Computed values

Rh_4 cluster on the clean m-WO3(001) surface (most stable three-dimensional or standing geometry) was studied in r2SCAN+rVV10, where its shortest Rh-Rh distance within the cluster equals 2.39 Å, its shortest distance to a surface O atom equals 2.00 Å, its net Bader charge on the cluster equals 1.05 e, its net Hirshfeld spin moment on the cluster equals 1.0 μB and its adhesion energy against the free cluster frozen in this shape (positive if bound) equals 5.24 eV.